Simulation summary

the reaction (CH3)2NNH2* → N(CH3)2* + NH2* on Ru(0001) precovered with 1.9 (EtCp) per nm², 1.59 nm² cell / optB88-vdW//rev-vdW-DF2 (remark: the same calculation in rev-vdW-DF2 missed its lab check on clean surfaces' barriers) / activation barrier from the adsorbed reactant: 0.21 eV
MoO2F2* → MoO2F* + F* on Mo(110) already carrying 10.7 × 10¹⁴ H adatoms/cm², 1.12 nm² cell / optB88-vdW//rev-vdW-DF2 (remark: the same calculation in rev-vdW-DF2 missed its lab check on clean surfaces' barriers) / activation barrier from the adsorbed reactant: 0.40 eV / energy of the transition state relative to the gas-phase reactant: -3.15 eV / energy of the transition state less that on the clean surface, both relative to the gas: 0.51 eV